* clean Si(001)-(2×1) surface, band of the Si-C stretch of CH3 bonded to Si (mixed with the wag of SiH2 bonded to C and Ge; one mode per cell) at the reacting site after the step SiH3CH3(g) → SiH2CH3* + H* (at neighbouring atoms of two dimers in one row (bare Ge and bare Ge)), 2.4 nm² surface cell: r2SCAN+rVV10 (remark: the product may have lower forms) harmonic vibrational wavenumber ν̃ 706 cm-1, harmonic vibrational frequency upon H-to-D isotopic substitution 629 cm-1
* surface dissociation step Rh(C2H5)Cl2* + * → Rh(C2H4)Cl2* + H* on Al/Rh-terminated RhAl(110): harmonic transition-state theory on r2SCAN+rVV10//rev-vdW-DF2 (remark: the same calculation in rev-vdW-DF2 missed its lab check on barriers) log₁₀ of the forward rate constant kf (s⁻¹) at 200 °C 5.4, log₁₀ of the forward rate constant kf (s⁻¹) at 300 °C 6.8, log₁₀ of the forward rate constant kf (s⁻¹) at 400 °C 7.8, log10(k_rev/s⁻¹) at 300 °C, per site at unit coverages 3.0
* adatom of aluminum on Al3Sc(111) (AuCu3 structure type) with both Al and Sc in the top layer, non-reconstructed surface: DFT (r2SCAN) (remark: not checked against measurements) effective formation energy at 300 °C relative to the stoichiometric bulk crystal 0.31 eV
* dissociative attachment process e + MoOF3 → F + MoOF2⁻ in the gas phase: CCSD(T)//ωB97X-D3(BJ) (remark: not checked against measurements; some of this molecule's thresholds have a large triples correction) thermochemical threshold at 0 K 2.87 eV
* rutile TiO2 with 2 Al_Ti and 1 V_O per 8-f.u. cell, film orientation: (101), biaxial strain: 0%, space group: Cm, configuration: lowest in energy found: DFT (PBEsol) (remark: not checked against measurements) strain energy with respect to the stress-free structure 0.0 meV per formula unit, mean biaxial stress (negative if compressive) 0.0 GPa
* gaseous BClI, name: chloroiodoboron: ωB97X-D3(BJ) harmonic vibrational wavenumber (mode 1 of 3, in increasing order) 197 cm-1, harmonic vibrational wavenumber (mode 2 of 3, in increasing order) 548 cm-1, harmonic vibrational wavenumber (mode 3 of 3, in increasing order) 943 cm-1
* 2D SnSe (monolayer, SnS prototype), biaxial strain: -1%, starting geometry for relaxation: polar: r2SCAN+rVV10 (remark: not checked against measurements) valence band maximum relative to the vacuum above (at 0.78 of the way from Γ to X) -4.536 eV, conduction band edge at a fraction 0.80 of the path from Γ to Y with respect to the vacuum level above the slab -3.269 eV
* gas-phase dissociative ionization e⁻ + Se(tBu)Cl → Se(tBu)⁺ + Cl + 2 e⁻: ωB97M-V//ωB97X-D3(BJ) (remark: not checked against measurements) thermochemical threshold at 0 K 11.14 eV
* otherwise clean Si(001)-2×1, with one P atom just under the site, reaction Cl* + H* → HCl(g) (recombinative desorption) at the two atoms of one dimer (Si-Cl and Si-H), 2.36 nm² cell: r2SCAN+rVV10 (remark: this method missed its lab check on barriers; no saddle was found) forward reaction barrier, Ea,fwd 2.98 eV
* gas-phase electron-impact dissociative ionization e + TiF4(AsH3) → TiF3(AsH3)⁺ + F + 2e: r2SCAN-D4//ωB97X-D3(BJ) (remark: not checked against measurements) thermochemical threshold at 0 K 12.90 eV
* clean (111) surface of copper, reaction HfCl4 → HfCl3* + Cl* at a full inhibitor layer of pivalic acid (bound by tBuCOOH → C5H9O2* + ½ H2; 3.4 per nm²), less one molecule per cell,, surface cell area 1.48 nm²: rev-vdW-DF2//r2SCAN+rVV10 (remark: not checked against measurements; the inhibitors move aside, over an unknown barrier) ETS relative to the separated reactants -1.37 eV, Ea from the adsorbed state 0.43 eV, change in transition-state energy on inhibition, inhibited minus uninhibited, most favourable site on each surface -0.73 eV, reaction energy before product desorption, relative to the separated reactants -1.70 eV
* H-covered GaN(0001), with one Si atom in the nearest like top site that isn't bonded to the site, reaction H* + H* → H2(g) (recombinative desorption) at two neighbouring top atoms (Ga-H and Ga-H), θ(H) = 3/4, in-plane cell area 1.05 nm²: HSE06-D3(BJ)//r2SCAN+rVV10 (remark: not checked against measurements) reaction energy with products still adsorbed 2.09 eV
* bare (10-10)-oriented wurtzite ZnO surface, etch step CF4(g) → CF3 (on 1 O) + F (on 2 Zn) (CF4 breaking its C-F bond), cell area 1.34 nm²: rev-vdW-DF2//r2SCAN+rVV10 (remark: not checked against measurements) initial-state adsorption energy Ead (negative for binding) -0.21 eV, E_rxn (product minus isolated reactants) -1.42 eV
* gas-phase reaction SiH3OCH(CH2N(CH3)2)(CH3) → SiHOCH(CH2N(CH3)2)(CH3) + H2: ωB97M-V//PBE0-D3(BJ) (remark: this method missed its lab check on main-group barriers) ΔH‡(298 K), single step 256.4 kJ mol⁻¹
* atomic O on Cp-precovered Mo(110) (2.3 Cp/nm²), supercell area of 1.75 nm²: optB88-vdW//rev-vdW-DF2 (remark: the same calculation in rev-vdW-DF2 missed its lab check on clean surfaces; the clean surface's cell may differ in width) E_ads − E_ads(clean surface), positive if weaker -0.08 eV
* excess Mo atom dissolved in methylated organosilicate (SiCOH), one –CH3 per Si, midgap Fermi level: HSE06 on r2SCAN geometries (remark: not checked against measurements; the glass is a bond-switching model; a higher charge may be more stable) minimum-energy charge state q 1 e
* coherently strained Ag film on bare ZrN(100), 1 ML coverage: r2SCAN+rVV10 work function 4.73 eV, shortest distance between the first layer and substrate N atoms 2.50 Å, first-layer Bader charge per atom -0.20 e, magnitude of the Hirshfeld spin population N↑ − N↓ per atom in the top layer 0.00 Bohr magnetons, surface d-band center vs. EF, top layer -3.91 eV
* a-SiCN:H with 39 at.% H (modeled as Si36N22C28H54), reaction Si-H + HCl → Si-Cl + H2 of one molecule with one Si-H bond, at one 1.5 Å bond picked for a low transition state, with the attacked Si bonded to 1 H, 2 N and 1 C, and the leaving H to 1 Si, at the transition state: r2SCAN+rVV10 (remark: the glass is a bond-switching model) q_Bader(attacked Si) 2.87 e, net atomic charge of the leaving H from Bader analysis -0.16 e, Bader charge on the Cl atom of the molecule -0.71 e, net atomic charge of the transferred H from Bader analysis 0.12 e
* aqueous-phase scission of the boron–oxygen bond in B(OH)2-OB(OH)2 (a molecular model for B2O3) by H3PO4, microsolvated by 3 extra waters, 1 mol/L etchant, associative route: r2SCAN-D4/SMD//B3LYP-D4 (remark: this method missed its lab check; in ωB97M-V/SMD it lies below a neighboring minimum, so is no barrier from that side) ΔG of TS2 vs. separated reactants (H transfer, 25 °C) 31.1 kJ mol⁻¹
* quartz (silicon dioxide) (P3_221), O–C complex (O_i–C_Si), charge state 0, C1 symmetry: PBEsol at r2SCAN's lattice average distance between the defect C atom and 4 neighboring O atoms 1.390 Å, d(O–C) (4th shortest bond at the defect) 1.409 Å
* 4H-SiC (P63mc), interstitial W, in its lowest form at each charge: hybrid DFT (HSE06) (remark: not checked against measurements) ε(+1/0) − E_VBM at ΔV/V = -1.5% (hydrostatic) 1.893 eV, ε(+1/0) − E_VBM at ΔV/V = +1.5% (hydrostatic) 1.910 eV, (+1/0) charge transition level above the VBM at -2% biaxial strain in the (001) plane 1.961 eV, (+1/0) charge transition level above the VBM at +2% biaxial strain in the (001) plane 1.704 eV, defect level E(+1/0) − Ev in the most stable orientation, uniaxially stressed along [100] to -1% strain 1.857 eV, defect level E(+1/0) − Ev in the most stable orientation, uniaxially stressed along [100] to +1% strain 1.841 eV
* monoclinic (P21/c) Hf0.5Zr0.5O2 with Zn on 3.12% of the cation sites and compensating vacancies on 1.56% of the O sites, clamped to the polar phase's (111) plane at -2% biaxial strain, in its own lowest orientation, one quasi-random Zr16Hf15ZnO63 cell: r2SCAN+rVV10 (remark: the monoclinic phase is strongly distorted) ρ 7.862 g/cm3, effective frequency of the polar phonons 303 cm-1
* beta-trisilicon tetranitride, interstitial O (O_i), charge +1, spin 1/2, about C1 symmetry, nucleus: O with 1 N at 1.30 Å and 1 Si at 1.66 Å, part of the defect, 1.3 Å from the atom with the most spin: hybrid DFT (HSE06) isotropic ¹⁷O HFCC -51.5 MHz, ¹⁷O anisotropic HFCC A_aniso (A∥ = A_iso + 2A_aniso) -40.6 MHz, ¹⁷O NQCC -11.7 MHz, quadrupolar asymmetry parameter ηQ 0.88, atomic spin population (Voronoi partitioning) 0.217 electrons, s-orbital spin population in the atom's PAW sphere 0.007 electrons
* amorphous phase of In-Ga-Zn-O with 1:3:6 cation stoichiometry, Zn atom (neighbours O at 1.86, 1.91 and 1.92 Å; nearest metal Zn at 2.98 Å; 2.32 Å from the defect) at an O vacancy (charge +1; the missing O was bonded to 1 In, 1 Ga and 2 Zn; nearest metals Ga at 1.9 Å, Zn at 2.0 Å, Zn at 2.3 Å, In at 2.8 Å and Ga at 3.5 Å): DFT (r2SCAN) (remark: not checked against measurements; a learned potential made the glass; the isotropic part lacks core polarization; this form is never the stable one in HSE06) ⁶⁷Zn Fermi contact coupling constant -8.7 MHz, ⁶⁷Zn hyperfine principal value (smallest in magnitude) -5.2 MHz, ⁶⁷Zn hyperfine principal value (intermediate in magnitude) -10.0 MHz, ⁶⁷Zn hyperfine tensor eigenvalue of greatest magnitude -10.9 MHz
* Hf-site co-substituted SrHfO3 perovskite (1 Al + 1 Ta, 8-f.u. cell), lowest arrangement found, stress-free, space group P-1, pseudocubic axes a ≤ b ≤ c, single domain at 0 K and fixed strain: r2SCAN+rVV10 with PBEsol's Born charges and ε∞ (remark: not checked against measurements) large-signal permittivity along c over ±1 MV/cm 35.7, electric-field-induced polarisation in the c direction at 1 MV/cm 3.07 μC cm⁻², ESD at 1 MV/cm along c 1.53 J/cm³
* Ru(0001) with 4.0 F/nm² on the terrace, etch step *RuF4 + *F → RuF5(g) (the Ru is an adatom, and takes F from the terrace), 1.01 nm² supercell: r2SCAN+rVV10 (remark: not checked against measurements; the initial surface has a lower form; the open-shell product is less sure) reaction energy to the separated products 5.06 eV
* boron–antimony neutral-atom pair in isolation, lowest electronic state found, classical scattering, repulsive part of the potential, vs. center-of-mass energy: scalar-relativistic ωB97M-V (remark: not checked against measurements) transport cross section at 100 eV 2.66 Å², transport cross section at 300 eV 1.49 Å², transport cross section at 1000 eV 0.695 Å², transport cross section at 3000 eV 0.294 Å²
* amorphous phase of In-Ga-Zn-O with 5:1:6 cation stoichiometry, O atom (bonded to 3 In and 1 Zn; to 2 In and 1 Zn without the defect; 3.42 Å from the defect) at an O vacancy holding one H (charge -1; as H on metal; the missing O was bonded to 2 In and 2 Zn; nearest metals Zn at 2.0 Å, Zn at 2.1 Å, In at 2.1 Å, In at 2.3 Å and In at 3.7 Å): HSE06 on r2SCAN geometries (remark: such values missed their lab check; a learned potential made the glass; metals trap two of the electrons, and in HSE06 such forms are almost never as stable as charge +1; includes a lasting rearrangement of the glass) nuclear quadrupole coupling constant C_Q of ¹⁷O 1.98 MHz
* freestanding (101)-oriented ZrO2 thin film 8 cation layers thick, cut from the ferroelectric orthorhombic Pca2_1 phase, 1×2 slab, polar c axis, 3 added F⁻ at the positive face and as many F on O sites at the negative face per 74 Å² cell: r2SCAN+rVV10 (remark: not checked against measurements) relative change in interlayer spacing from the bulk value for cation layers 7 and 8 (layer 1 at the positive face of the polarisation) -7.9 %
* TaHF4 adsorbed on the Al-terminated Al3Ta(110) surface: rev-vdW-DF2 (remark: this method missed its lab check) formation energy, ΔE_form, using solid Ta, HF gas and H2 gas as references -6.21 eV
* aluminum (111) surface, bare before adsorption, with 3.6 × 10¹⁴ I atoms/cm² adsorbed, removal of one surface atom as AlI(g), 0.83 nm² supercell: r2SCAN+rVV10 (remark: not checked against measurements; an upper bound) E_removal (easiest site found, any ligands from the surface) 2.93 eV
* amorphous indium-gallium oxide (2:1 In:Ga), In atom (neighbours O at 2.15, 2.16, 2.22, 2.33, 2.38 and 2.63 Å; H at 1.82 Å; nearest metal Ga at 3.12 Å; 1.82 Å from the defect) at an O vacancy holding one H (charge +1; as H on metal; the missing O was bonded to 2 In and 1 Ga; nearest metals In at 2.0 Å, In at 2.1 Å, Ga at 2.8 Å, In at 3.1 Å and Ga at 3.2 Å): DFT (r2SCAN) (remark: not checked against measurements; a learned potential made the glass; includes a lasting rearrangement of the glass; without the cell's charged background, about 0.2 eV higher per unit of positive charge; with the core hole its sign may differ) ΔEB(In 1s, initial state) with respect to the pristine-film In average -0.12 eV, In 1s binding energy shift without final-state effects, relative to the same atom in the absence of the defect 0.25 eV